DFT results

| formula | symmetry | system | functional | V/N [A^3/atom] |
|---|---|---|---|---|
| SrHgSn | P6₃mc, no. 186 | under uniaxial strain of -2% in the [0001] direction | r2SCAN+SOC | 28.8 |